[SOGGA] Sc3SiS2 (Immm, orthorhombic): D(E) averaged from about 0.4 eV below to about 0.4 eV above EF = 0.329 states/eV per atom
[PET-MAD-S 1.6 (machine-learned potential)] α-Zn3P2 (P42/nmc), Ir substituting for Zn (site 1 of 3), 1 in 24: substitutional energy = 1.26 eV
[HSE06] La4Cu8Ge2SbP5 (Fmm2): ΔEf = -0.76 eV atom⁻¹
[r2SCAN] Y6FeIn2 (P-62m, hexagonal), Ga substituting for In (Ga_{In}), 1 out of 6: substitutional energy = 0.06 eV
[HSE06] SnSb2Te4 (R-3m, rhombohedral), Re substituting for Sb (Re_{Sb}), 1 out of 8 (remark: doubtful: it includes the strain energy of another functional's geometry): substitutional energy = 1.95 eV
[LDA] Cu2HgI4 (P-42m, tetragonal), In substituting for Hg (In_{Hg}), 1 out of 4 (remark: doubtful: it includes the strain energy of another functional's geometry): substitutional energy = 0.16 eV
[PET-OMat-S (machine-learned potential)] Zr5TaRu8Al2 (P2/m): ΔEf = -0.67 eV atom⁻¹
[HSE03] Ta4WMo3 (Pmmm), neutral Ta vacancy (next to 4 Mo and 4 W), 32-atom cell: D(E) averaged from about 0.4 eV below to about 0.4 eV above EF = 0.707 states/eV per atom
[LDA] H2HgNCl (Pmma, orthorhombic), free-standing 2D crystal, 2 layers thick: CBM depth below vacuum = 6.55 eV
[r2SCAN] Ti2TaGe2 (P4/mbm, tetragonal), (100) surface, d_slab = 10.2 Å: electron work function = 4.20 eV
[r2SCAN] Ti2V3Al (Amm2) (remark: doubtful: the cell and its end members may not have kept one structure): mixing enthalpy with respect to Cmmm V5Al and Cmmm Ti5Al = 34.91 meV/atom
[r2SCAN+SOC] Nb2CN (P3m1, trigonal): D(E) averaged from about 0.2 eV below to about 0.2 eV above EF = 0.353 states/eV per atom
[PBEsol] Cu4MnTe4 (I-42m, tetragonal), (001) surface, d_slab = 5.9 Å: electron work function = 4.60 eV
[LDA] ScIn3S6 (P21/m, monoclinic), neutral In-site vacancy (V_{In}) (site 2 of 3), supercell size: 40 atoms (remark: doubtful): net spin magnetization integrated over the cell = 0.320 μB, largest single-site spin moment (m_max) = 0.088 μB
[LDA] 1T-VS2: D(E) averaged from about 0.4 eV below to about 0.4 eV above EF = 0.676 states/eV per atom, near-EF spin polarization = 1.29 %, largest single-site spin moment (m_max) = 0.163 μB
[PET-OMAD-S (machine-learned potential)] MgInBr3 (Pnma, orthorhombic), (010) surface, d_slab = 5.9 Å: surface energy σ = 0.22 J m-2
[PET-OMAD-S (machine-learned potential)] MgTl2SiTe4 (I-42m, tetragonal): B0 = 23 GPa
[PBEsol] YAl2InN4 (P2/m, monoclinic): ΔEf = -0.97 eV atom⁻¹
[r2SCAN] Ti3Al (Pmmn, orthorhombic), (100) surface, d_slab = 9.2 Å: electron work function = 4.45 eV
[HISS] Co2NiCu2 (I4mm, tetragonal), (110) surface, d_slab = 3.5 Å (remark: doubtful: the cells may be in different spin or electronic states, so their differences needn't come from the stated change): D(E) averaged from about 0.2 eV below to about 0.2 eV above EF = 0.199 states/eV per atom, near-EF spin polarization = 21.33 %, largest single-site spin moment (m_max) = 1.961 μB
[r2SCAN] V2MoCr (Fm-3m, cubic), (110) surface, d_slab = 10.5 Å: electron work function = 4.72 eV
[TASK] Rb2PdSe2 (Immm), (100) surface, 5.7 Å film: calculated VBM–CBM gap = 0.00 eV
[PBEsol+DMFT] Mn4Rh8AlSi3 (Pm-3m, cubic): largest long-lived d-shell local moment in the paramagnetic state = 3.869 μB, largest unscreened (instantaneous) d-shell local moment = 3.981 μB
[HSE06] chalcopyrite AgInSe2 (I-42d, tetragonal): calculated direct band gap = 0.933 eV [experimental value: band gap 1.18 eV]